* CaCuScSeS2 (No. 63): r2SCAN with spin–orbit coupling valence spin splitting 0.00 meV, valence spin splitting coefficient α 0.00 eV Å, conduction spin splitting 0.00 meV, conduction spin splitting coefficient α 0.00 eV Å
* beta-K2Te2 (P63/mmc): r2SCAN+rVV10 distance to the next valence band 0.00 eV
* MnFe2Rh (I-4m2): r2SCAN meta-GGA interband ε2 (3 eV) 19, interband ε2 (5 eV) 7.1
* ScFeAl (Imma): r2SCAN meta-GGA resistivity times mean free path along worst axis 19.0 ×10⁻¹⁶ Ω m², spin polarisation of current 51 %
* Ba2Pd6AgSb (C2/m): r2SCAN meta-GGA electrons per atom (filled shells, Ba 5p) 6.0, band centre from the Fermi level (filled shells, Ba 5p) -13.48 eV, electrons per atom (filled shells, Pd 4d) 9.5, band centre from the Fermi level (filled shells, Pd 4d) -2.52 eV, electrons per atom (filled shells, Ag 4d) 9.8, band centre from the Fermi level (filled shells, Ag 4d) -4.56 eV
* Tl2Sc2NpS6 (No. 12): r2SCAN+rVV10 net magnetic moment 0.00 μB per atom
* MgIrSn2 (No. 63): r2SCAN meta-GGA volume 20.4 Å³ per atom
* C5H5BBrF4N (No. 15): r2SCAN+rVV10 density 2.08 g/cm³
* Ba2AgIn2 (No. 12): r2SCAN meta-GGA interband ε2 (3 eV) 12, interband ε2 (5 eV) 3.7
* Y8RhPt5 (No. 82): r2SCAN meta-GGA computed band gap 0.00 eV
* Ag6Au2Sb (No. 71): r2SCAN meta-GGA absorption of a small sphere in water (400 to 700 nm) 20 μm²/μm³, absorption of a small sphere in water (700 to 1350 nm) 2.8 μm²/μm³
* RbVP2O7 (No. 14): r2SCAN+U hole mass (along b) 22 m_e, hole mass (at 2° from the normal to the ab plane) 28 m_e